* FeCu$_4$Li$_3$O$_8$ (#12): r2SCAN+U formation energy from the elements -1.32 eV/atom
* ZnRu$_5$Y$_6$ (#71): r²SCAN wavelength at the reflectance minimum 440 nm, reflectivity at the dip 39 %